Simulation summary

Within r2SCAN+rVV10, LiCr5Te8 [F-43m] is found to have an electrons per atom (filled shells, Cr 3d) of 4.9, a band centre from the Fermi level (filled shells, Cr 3d) of -1.99 eV, an electrons per atom (filled shells, Te 5s) of 1.8, a band centre from the Fermi level (filled shells, Te 5s) of -11.03 eV, an electrons per atom (filled shells, Te 5p) of 4.5 and a band centre from the Fermi level (filled shells, Te 5p) of -2.64 eV.